DFT results

## ordered Mg0.5Cd0.5S (010) surface [#33], slab thickness = 12.2 Å
HSE12 results
remark: doubtful: it includes the strain energy of another functional's geometry
surface energy: 0.48 J/m²

## Hf3 Te8 V1 [#166], 2D slab, thickness of 2 layers
rev-vdW-DF2 results
work function: 5.07 eV